WHf2S6 [P-31m] / OFR2 / density of states within about 0.4 eV of the Fermi level: 0.553 states/eV per atom
corundum-type In₂S₃, (10-10) surface, 3.8 Å thin film / PBEsol+D3(BJ) (remark: doubtful: it includes the strain energy of another functional's geometry) / surface energy: 0.56 J/m²
VPd5Au2 [I4/mmm], neutral V vacancy, 32-atom cell / PBEsol (remark: doubtful: it relaxed to a cell whose proportions differ from the given one's by over 8%) / density of states within about 0.4 eV of the Fermi level: 0.880 states/eV per atom
orthorhombic Zn₃Cu₂ [Fdd2], (100) surface, 8.7 Å thin film / PBEsol / work function: 4.66 eV
tetragonal HgCuAgGeTe₄ [I-4], neutral Te on the Ge site, 32-atom supercell, elemental reference states / PBEsol+D3(BJ) (remark: doubtful: it includes the strain energy of another functional's geometry) / defect formation energy: 1.26 eV
CaAl2O4 [P21/m], Ga substituting for Ca, 1 in 4 / r2SCAN (remark: doubtful: it includes the strain energy of another functional's geometry) / substitution energy: 5.71 eV
monoclinic ordered In₀.₃₇₅Ga₀.₂₅Al₀.₃₇₅As [Cm], Se substituting for As (site 4 of 8), on 1 of 24 sublattice sites / HSE06 / theoretical widest gap near the Fermi level: 0.520 eV / theoretical gap between filled and empty levels: 0.000 eV
trigonal ordered Cs₀.₅K₀.₅S₀.₅Se₀.₅ [P3m1] / SevenNet-0 (machine-learned potential) / elastic constant C44: 8.25 GPa / Poisson's ratio (Hill average): 0.299 / longitudinal speed of sound in a polycrystal: 2.726 km/s / transverse speed of sound in a polycrystal: 1.459 km/s / elastic Debye temperature: 144.1 K
orthorhombic ordered GaP₀.₆As₀.₄ [Imm2], neutral Ga vacancy (next to 3 As and 1 P), 50-atom supercell, elemental reference states / HSE06 (remark: doubtful: it includes the strain energy of another functional's geometry) / defect formation energy: 4.61 eV
MnIr5 [Cmmm], (010) surface, 17.0 Å film / HSE06 (remark: doubtful) / work function: 5.37 eV
Mg3In2Ga [Cmmm] / r2SCAN / lattice constant a: 4.486 Å / lattice constant b: 13.39 Å / lattice constant c: 8.514 Å / density: 4.835 g/cm³ / mean distance to the nearest neighbour: 3.015 Å / shortest distance between two atoms: 2.943 Å
tetragonal Co₅Mn [P4/mmm], (101) surface, 11.9 Å thin film / PBEsol (remark: doubtful) / net moment: 1.25 μB per atom